First-principles data

MoO2F2* dissociation to MoO2F* + F* on B/Mo(110) with 23.2 B atoms/nm², 1.12 nm² of surface per periodic cell
functional: rev-vdW-DF2
remark: this method missed its lab check on clean surfaces' barriers; it binds differently on the clean surface
difference in gas-referenced transition-state energy between the covered and clean surfaces (covered − clean): 3.48 eV

reaction Ru(Me-amd)2(CO)2* → Ru(CH3NC(CH3)NCH2)(Me-amd)(CO)2* + H* on Ru(0001) precovered with 10.1 H per nm², 1.59 nm² cell, Me-amd: N,N'-dimethylacetamidinate
functional: RPBE//rev-vdW-DF2
remark: the search may have missed a lower arrangement of the layer; it binds differently on the clean surface
difference in gas-referenced transition-state energy between the covered and clean surfaces (covered − clean): 0.99 eV